r2SCAN run on strontium tellurite (SrTeO₃) (space group Cc), spin-unpolarized finished: crystallographic density D_x = 5.12 g/cm^3, cohesive energy (E_coh) = 4.55 eV/atom [observed: SrTeO3 (phase not stated): density = 4.82 g/cm³]